Calculated properties

| formula | symmetry | case | theory | remark | result |
|---|---|---|---|---|---|
| 3R-tungsten diselenide | - | point defect Tb(W) | r2SCAN+rVV10 with HSE06 band edges | further charges may be stable; 4f levels left out | trap level E_t − E_v (1-/0) 0.26 eV; trap depth E_c − E_t (1-/0) 1.28 eV |
| Al5Bi3O12 | Ia-3d, #230 | point defect Cr(Al), 24d: 0.38, 0, 0.25 | HSE | - | trap level E_t − E_v (2+/3+) 0.40 eV; trap depth E_c − E_t (2+/3+) 3.96 eV; trap level E_t − E_v (1+/2+) 0.78 eV; trap depth E_c − E_t (1+/2+) 3.58 eV; trap level E_t − E_v (0/1+) 2.10 eV; trap depth E_c − E_t (0/1+) 2.26 eV |